Calculated properties

Calculations on ordered InSbTe2.5S0.5 (space group No. 8) with DFT (LDA) yield a density of states within about 0.4 eV of the Fermi level of 0.221 states/eV per atom and an energy of mixing from InSbS3 and InSbTe3 in the P3m1 structure of 14.91 meV/atom.
With r²SCAN+rVV10, we obtain for Cu substituting for In in TiAl3-type Pd3In (space group I4/mmm) (1 in 8) a density of states within about 0.4 eV of the Fermi level of 0.654 states/eV per atom.
Calculations on platinum at the iron position (next to 3 Fe and 5 Si) in Fe11Si5 (space group No. 221) (sublattice concentration 1/22) with DFT-PBEsol yield a density of states within about 0.4 eV of the Fermi level of 0.745 states/eV per atom, a spin polarisation near the Fermi level of 32.67 %, a net spin moment of the cell of 26.47 μB and a largest spin moment on one atom of 2.621 μB.
With DFT-HSE06, we obtain for the neutral platinum vacancy (5-fold site) in Ge4Pt3RuSr2 (space group No. 115) (simulation box of 30 atoms) a density of states within about 0.4 eV of the Fermi level of 0.314 states/eV per atom.
Calculations on a neutral Te vacancy in Nb5Te (space group Cmmm) (24-atom cell) with HSE12s yield a density of states within about 0.4 eV of the Fermi level of 0.753 states/eV per atom.
Calculations on Ag2Al8Cu3 (space group No. 65) with HISS yield a density of states within about 0.4 eV of the Fermi level of 0.208 states/eV per atom.
Calculations on the neutral zinc vacancy (site 1 of 4) in ordered Hf0.25Zr0.75Zn2 (space group No. 156) (simulation box of 36 atoms) with DFT-HSE06 yield a density of states within about 0.4 eV of the Fermi level of 0.755 states/eV per atom.
With optB88-vdW, we obtain for Ru3RhPt (space group P3m1) a density of states within about 0.4 eV of the Fermi level of 1.086 states/eV per atom.
With r²SCAN+rVV10, we obtain for a neutral Cs vacancy in CsFeF3 (space group Pm-3m) (35-atom cell) (remark: doubtful: the cells may differ in a second way, such as a distortion that only some of them made, so their differences needn't come from the stated change) a density of states within about 0.4 eV of the Fermi level of 0.280 states/eV per atom.
With HSE12s, we obtain for the neutral carbon vacancy (site 2 of 2) in AlC4RuTi6 (space group No. 187) (simulation box of 48 atoms) a density of states within about 0.4 eV of the Fermi level of 0.329 states/eV per atom.
With DFT-PBEsol, we obtain for Mn7AsP3 (space group P-6m2) a density of states within about 0.4 eV of the Fermi level of 0.907 states/eV per atom, a spin polarisation near the Fermi level of 2.92 %, a largest spin moment on one atom of 3.418 μB and an energy of mixing from Mn7P4 and Mn7As4 in the P-6m2 structure of 54.72 meV/atom.
Calculations on A15 AuV3 with DFT-PBEsol yield a density of states within about 0.4 eV of the Fermi level of 1.395 states/eV per atom.
Calculations on the neutral sulfur vacancy (site 3 of 5) in Hf2S5SnTe (space group No. 156) (simulation box of 36 atoms) with DFT-r2SCAN yield a density of states within about 0.4 eV of the Fermi level of 0.228 states/eV per atom.
Calculations on BaRh6Si4 (space group No. 187) with DFT-r2SCAN yield a density of states within about 0.4 eV of the Fermi level of 0.340 states/eV per atom.
Calculations on arsenic at the indium position in InNTi2 (space group No. 194) (with 25% arsenic) with r²SCAN+D3(BJ)-ATM yield a density of states within about 0.4 eV of the Fermi level of 0.507 states/eV per atom.
With DFT-PBEsol, we obtain for ScTi3Co2Ni6 (space group Cm) a density of states within about 0.4 eV of the Fermi level of 1.131 states/eV per atom and an energy of mixing from ScTi3Co8 and ScTi3Ni8 in the R3m structure of 4.848 meV/atom.
Calculations on the neutral gold vacancy in AgAu2Sn (space group No. 123) (simulation box of 32 atoms) with TM yield a density of states within about 0.4 eV of the Fermi level of 0.321 states/eV per atom.
Calculations on antimony at the molybdenum position in F6MoSr (space group No. 148) (sublattice concentration 1/4) with DFT-PBEsol yield a density of states within about 0.4 eV of the Fermi level of 0.427 states/eV per atom, a spin polarisation near the Fermi level of 89.52 %, a net spin moment of the cell of 5.003 μB and a largest spin moment on one atom of 1.005 μB.
With r²SCAN+SOC, we obtain for the neutral hydrogen interstitial in C2N5Zr7 (space group No. 2) (simulation box of 28 atoms) a density of states within about 0.4 eV of the Fermi level of 0.280 states/eV per atom.
With DFT (LDA), we obtain for Al2Cu4Nb3Rh4Ti3 (space group No. 42) a density of states within about 0.4 eV of the Fermi level of 0.776 states/eV per atom.
Calculations on the neutral hydrogen interstitial in CoRu3Sc4 (space group No. 139) (simulation box of 32 atoms) with DFT-HSE06 yield a density of states within about 0.4 eV of the Fermi level of 0.451 states/eV per atom.
Calculations on rhenium at the manganese position in AgIn2MnTe4 (space group No. 121) (sublattice concentration 1/4) with DFT-r2SCAN yield a density of states within about 0.4 eV of the Fermi level of 0.293 states/eV per atom, a spin polarisation near the Fermi level of -15.99 %, a net spin moment of the cell of 14.51 μB and a largest spin moment on one atom of 4.491 μB.
With r²SCAN+D3(BJ), we obtain for AgBaInMg2 (space group No. 107) a density of states within about 0.4 eV of the Fermi level of 0.685 states/eV per atom.
With MS0, we obtain for indium at the gallium position (site 2 of 2) in Ga3Sc5 (space group No. 12) (sublattice concentration 1/12) a density of states within about 0.4 eV of the Fermi level of 0.816 states/eV per atom.